First-principles data

## NbNi3 (space group Pmmn), (100) surface, 8.4 Å film
LDA results
density of states within about 0.2 eV of the Fermi level: 0.724 states/eV per atom

## NbN, (11-20) film, about 9 Å thick, with Ta for the outermost Nb
PBE results
density of states within about 0.2 eV of the Fermi level: 0.547 states/eV per atom